* clean Si(100) (p(2×2), buckled dimers), one impact of a neutral 5 eV Cl atom, incident perpendicular to a 0 K slab, targeted 0.1 Å from the uppermost Si atom, undeflected path passing 0.10 Å from a top Si atom and 1.82 Å from one 1.4 Å below the top, depths positive below and negative above the uppermost host atom: r2SCAN molecular dynamics (remark: one trajectory, not a mean) substrate kinetic energy Ek at 1.3 fs 0.00 eV, substrate kinetic energy Ek at 12.4 fs 0.01 eV, substrate kinetic energy Ek at 22.8 fs 0.06 eV, substrate kinetic energy Ek at 32.3 fs 0.12 eV, substrate kinetic energy Ek at 38.6 fs 2.46 eV, substrate kinetic energy Ek at 67.6 fs 4.95 eV
* bare Pt(111), one impact of a neutral 4 eV Xe atom, incident at 45° from the normal, on a line that passes 1.31 Å from Pt at the top and 1.61 Å from Pt at the top, slab at 0 K, depths below the host's highest atom, negative above it: r2SCAN molecular dynamics (remark: one trajectory, not a mean) substrate kinetic energy Ek at 1.3 fs 0.00 eV, substrate kinetic energy Ek at 27.2 fs 0.00 eV, substrate kinetic energy Ek at 53.6 fs 0.00 eV, substrate kinetic energy Ek at 80.1 fs 0.00 eV, substrate kinetic energy Ek at 107.4 fs 0.02 eV, substrate kinetic energy Ek at 137 fs 0.20 eV
* bare W(100), one impact of a neutral 8 eV He atom, incident along the normal, on a line that passes 0.53 Å from W at the top and 1.73 Å from W 1.5 Å below the top, slab at 0 K, depths below the host's highest atom, negative above it: r2SCAN molecular dynamics (remark: one trajectory, not a mean) substrate kinetic energy Ek at 20.3 fs 0.43 eV, substrate kinetic energy Ek at 23.9 fs 0.42 eV, substrate kinetic energy Ek at 27.4 fs 0.41 eV, substrate kinetic energy Ek at 30.8 fs 0.39 eV, substrate kinetic energy Ek at 34.2 fs 0.36 eV, substrate kinetic energy Ek at 76.1 fs 0.13 eV
* fluorinated monoclinic HfO2(-111), with 18.3 F per nm², one impact of a neutral 5 eV F atom, incident along the normal, on a line that passes 1.14 Å from F 1.0 Å above the top and 1.30 Å from Hf 0.5 Å below the top, slab at 0 K, depths below the host's highest atom, negative above it: r2SCAN molecular dynamics (remark: the total energy wasn't well conserved; one trajectory, not a mean) substrate kinetic energy Ek at 58.3 fs 2.74 eV, substrate kinetic energy Ek at 100.3 fs 2.25 eV, substrate kinetic energy Ek at 139.3 fs 2.26 eV, substrate kinetic energy Ek at 169.3 fs 2.76 eV, substrate kinetic energy Ek at 211.3 fs 2.67 eV